Computed values

crystal, system, functional, E_vac − E_CBM [eV]
indium(III) phosphide, "slab cut parallel to the (110) plane, about 8 Å thick, with Sb for the outermost P", HSE06@PBE, 3.53
ilmenite-type magnesium metastannate, "(0001)-oriented surface, 14.1 Å film", LDA, 3.16